Calculated properties

PET-OMAD-S (machine-learned potential) gives chalcopyrite silver thioaluminate a mean κ_lat (T = 300 K) of 1.184 W/m·K, a phonon thermal conductivity κ_ph in the plane normal to c at room temperature of 1.175 W/m·K, a lattice thermal conductivity κ_L along c at room temperature of 1.200 W/m·K and a lattice thermal conductivity (κ_xx + κ_yy + κ_zz)/3 at room temperature with one isotope per element of 1.188 W/m·K.
WC gives ZrAuGa2 (P4/mmm) a density of states N(E) averaged over approximately E_F ± 0.2 eV of 0.366 states/eV per atom and an average v_F of 6.350 10⁵ m/s.
MS2 predicts that AgLaZn2 (F-43m, no. 216) has a density of states N(E) averaged over approximately E_F ± 0.2 eV of 0.416 states/eV per atom and an average v_F of 5.018 10⁵ m/s.
PET-MAD-S 1.6 (machine-learned potential) gives I5In2Tl3 (C2/m, no. 12) a bulk modulus K of 15 GPa.
MS-PBEl gives AlGaO2S2Zn (C2, no. 5) (remark: doubtful: it includes the strain energy of another functional's geometry) a ΔH_f of -1.38 eV per atom.
HSE06 predicts that Al2N4ScY (C2/m, no. 12) ((010) in-plane biaxial strain of +2.4%, no out-of-plane cell relaxation) has a theoretical E_gap of 1.97 eV.
r2SCAN gives IrPtW2 (Cmmm, no. 65) a density of states N(E) averaged over approximately E_F ± 0.2 eV of 0.542 states/eV per atom, an average v_F of 5.120 10⁵ m/s, a direction-averaged Drude plasma frequency of 6.207 eV, a product of resistivity and electron mean free path, averaged over directions of 9.091 10⁻¹⁶ Ω m² and a structural energy difference relative to the Pmm2 form of 52.08 meV atom⁻¹.
PBEsol+D3(BJ) gives AgCl3Na2 (Immm, no. 71) (biaxially strained by -1% in the (001) plane) a lowest zone-centre optic mode frequency (negative when imaginary) of 52.03 1/cm.
PBEsol predicts that Sn5Sr (P6/mmm, no. 191) has a bulk modulus K of 45 GPa.
PET-OMat-S (machine-learned potential) gives Ag3GaIn2Pd3Pt3 (Cmm2, no. 35) a ΔH_f of -0.31 eV per atom.
PBEsol predicts that AsHfPTi (P-6m2, no. 187) has an atomic volume of 17.0 Å3/atom.
vdW-DF-C09 predicts that AuBiO8W2 (P-1, no. 2) (remark: doubtful) has a harmonic mean of the directional hole effective masses of 2.317 m₀.